First-principles data

We ran SevenNet-l3i5 (machine-learned potential) on tetragonal LaLiOSe (space group P4/nmm) and found that its formation enthalpy is -2.4 eV/atom.
We ran r²SCAN on trigonal CsPbGaCl6 (cesium lead gallium chloride) (space group P312) and found that its mass per unit volume is 3.248 g cm⁻³, its ⟨d_NN⟩ is 2.566 Å, its lattice parameter a is 7.015 Å, its c is 7.469 Å and its avg. NN distance at the Ga site (6 neighbors) is 2.387 Å.